Calculated properties

According to DFT (PBEsol), YRuGe3 (I4mm) has an elastic stiffness coefficient c$_{33}$ of 172.7 GPa, an elastic stiffness coefficient c$_{44}$ of 36.63 GPa, a Hill-averaged Poisson ratio of 0.338, an isotropic aggregate V$_{P}$ of 4.808 km s⁻¹, a transverse acoustic velocity v$_{T}$ in polycrystalline form of 2.382 km s⁻¹ and an elastic Debye temperature θ$_{D}$ of 300.4 K.
According to DFT (PBEsol), CaTiNiAs2 (I-4m2) has an elastic stiffness coefficient c$_{33}$ of 82.80 GPa, an elastic stiffness coefficient c$_{44}$ of 17.14 GPa, a Hill-averaged Poisson ratio of 0.347, an isotropic aggregate V$_{P}$ of 4.478 km s⁻¹, a transverse acoustic velocity v$_{T}$ in polycrystalline form of 2.166 km s⁻¹ and an elastic Debye temperature θ$_{D}$ of 275.2 K.
At the DFT (PBEsol) level, BaRhGa$_{3}$ (I4mm, No. 107) shows an elastic stiffness coefficient c$_{33}$ of 113.6 GPa, an elastic stiffness coefficient c$_{44}$ of 33.83 GPa, an orientationally averaged unscreened plasma frequency of 4.906 eV, an in-plane Drude plasma frequency of 5.382 eV, an unscreened plasma frequency along c of 3.780 eV and a product of resistivity and electron mean free path, averaged over directions of 12.19 10⁻¹⁶ Ω m².
At the HSE06 hybrid DFT level, Hf$_{4}$GaPC$_{2}$ (P$\bar{6}$m2, No. 187) shows an elastic stiffness coefficient c$_{33}$ of 304.9 GPa, an elastic stiffness coefficient c$_{44}$ of 134.2 GPa, a Hill-averaged Poisson ratio of 0.204, an isotropic aggregate V$_{P}$ of 5.448 km s⁻¹, a transverse acoustic velocity v$_{T}$ in polycrystalline form of 3.322 km s⁻¹ and an elastic Debye temperature θ$_{D}$ of 435.9 K.
At the DFT (PBEsol) level, K$_{2}$Na$_{2}$SeTe (P4mm, No. 99) shows an elastic stiffness coefficient c$_{33}$ of 33.69 GPa, an elastic stiffness coefficient c$_{44}$ of 10.29 GPa, a Hill-averaged Poisson ratio of 0.266, an isotropic aggregate V$_{P}$ of 3.425 km s⁻¹, a transverse acoustic velocity v$_{T}$ in polycrystalline form of 1.933 km s⁻¹ and an elastic Debye temperature θ$_{D}$ of 203.3 K.
At the DFT (PBEsol) level, RbLaO$_{2}$ (R3m, No. 160) shows an elastic stiffness coefficient c$_{33}$ of 111.7 GPa, an elastic stiffness coefficient c$_{44}$ of 4.74 GPa and a Hill-averaged Poisson ratio of 0.354.
At the DFT (PBEsol) level, CdMn$_{2}$TiO$_{6}$ (R3, No. 146) shows an elastic stiffness coefficient c$_{33}$ of 211.5 GPa, an elastic stiffness coefficient c$_{44}$ of 47.87 GPa, a largest local magnetic moment (spin contribution) of 3.875 μ_B, a Hill-averaged Poisson ratio of 0.347, an isotropic aggregate V$_{P}$ of 6.698 km s⁻¹ and a transverse acoustic velocity v$_{T}$ in polycrystalline form of 3.240 km s⁻¹.
At the WC level, LaIn$_{2}$NC$_{2}$ (P$\bar{3}$m1, No. 164) shows an elastic stiffness coefficient c$_{33}$ of 183.3 GPa, an elastic stiffness coefficient c$_{44}$ of 40.02 GPa, a Hill-averaged Poisson ratio of 0.332, an isotropic aggregate V$_{P}$ of 5.012 km s⁻¹, a transverse acoustic velocity v$_{T}$ in polycrystalline form of 2.512 km s⁻¹ and an elastic Debye temperature θ$_{D}$ of 338.2 K.